Calculations on the (110) surface of L12 TiIr3 (Pm-3m) with r2SCAN yield a surface energy of 3.01 J/m2.
With r2SCAN, we obtain for the (110) face of orthorhombic FeIr2 (Immm, No. 71) a surface energy of 2.22 J/m2.